Q: What does PBEsol give for Mg₃ZnS₃Se [R3m, #160]?
A: The static k value is 8.

Q: What does r²SCAN+D4 give for SrMgZn2F8 [Cmmm] (+2.4% biaxial strain in the (001) plane)?
A: The static k value is 10.

Q: What does PBEsol give for Pb₂HfGeO₈ [Cmm2, #35] (on the lattice of HfSn2GeO8) (remark: doubtful)?
A: The static k value is 24.

Task: estimate the PBEsol result for AgCuSc₂Se₄ [Cm, #8] (remark: doubtful).
Answer: static k value 21

Task: estimate the PBEsol result for CaO [P63/mmc] (+1.5% biaxial strain in the (0001) plane, other dimensions held).
Answer: static k value 15
Experiment gives unstrained CaO (phase not stated) a static permittivity of 11.8 (granules).

Task: estimate the PBEsol result for InGa2AlP4 [Cm].
Answer: static k value 12

Task: estimate the PBEsol result for AlGaB₂N₄ [Cm, #8].
Answer: static k value 10

Q: What does PBEsol give for ZrRhP [F-43m]?
A: The static k value is 22.

Task: estimate the PBEsol result for AlCaPO [P6₃mc, #186].
Answer: static k value 12

Q: What does r²SCAN+D3(BJ)-ATM give for Ag4Cl3Br [Pm-3m]?
A: The static k value is 11.

Task: estimate the PBEsol result for Ca2SiSe4 [Ama2].
Answer: static k value 13

Q: What does r2SCAN give for NaHClF [Pmn2₁, #31]?
A: The static k value is 5.

Task: estimate the PBEsol result for CsRbI₂O₆ [Pm, #6].
Answer: static k value 8

Task: estimate the PBEsol result for BaCa4O5 [C2/m].
Answer: static k value 27

Q: What does r2SCAN give for Mg₅S₂Te₃ [I4̄m2, #119] (+3.6% shear strain between [110] and [001])?
A: The static k value is 7.

Task: estimate the r2SCAN result for Li₃SbSe₄ [I4̄2m, #121].
Answer: static k value 7

Q: What does PBEsol give for K₄SiCN₄ [C2/m, #12] (remark: doubtful)?
A: The static k value is 8.

Q: What does PBEsol give for ReCs₃O₄ [I4̄2m, #121]?
A: The static k value is 10.

Task: estimate the PBEsol result for SnMg₃BaN₄ [Cm, #8] (remark: doubtful).
Answer: static k value 19

Task: estimate the r2SCAN result for wolframite-type ScTaO4 [P2/c] (-3% uniaxial strain along [010], other dimensions held).
Answer: static k value 22

Task: estimate the PBEsol result for Li2PtH6 [Fm-3m].
Answer: static k value 11

Task: estimate the PBEsol result for HgGa2SeTe3 [P1] (remark: doubtful).
Answer: static k value 15

Task: estimate the r²SCAN+D3(BJ) result for La₂Cs₂SSe₃ [P3m1, #156].
Answer: static k value 12

Q: What does PBEsol give for AuAgBa₂O₄ [C2/m, #12] (on the lattice of Sr2AgAuO4)?
A: The static k value is 22.